Within DFT-r2SCAN, NaLaRhH$_5$ in P4/nmm is found to have an E$_f$ of -0.5 eV/atom.

OsSbTe in P2$_1$/c was studied in r2SCAN, of the electrons alone, at long wavelengths, where its linear birefringence equals 0.273 and its optical index n equals 4.160.